Computed values

HISS predicts that RbCdIrBr5Cl in P1 (remark: doubtful) has an electron effective mass of 2.29 m₀.
PBEsol+D3(BJ) predicts that Na2Li2SrP2 in R-3m has an electron effective mass of 0.38 m₀.
BEEF-vdW predicts that Cu2MnZrTe4 in Fmm2 has an electron effective mass of 0.51 m₀.
PBEsol+D3(BJ) gives BaSrAuSb in F-43m an electron effective mass of 0.12 m₀.